DFT results

zinc(II) sulfide (F-43m, no. 216), Shockley partial of 90° character, b = 1/6⟨112⟩, line direction ⟨110⟩, slip plane (111), lowest-energy core found, periodic dislocation dipole, core separation 18 Å / r²SCAN (remark: not checked against measurements) / minimum Zn-S bond length in the S core: 2.23 Å / longest Zn–S bond length in the S dislocation core: 2.48 Å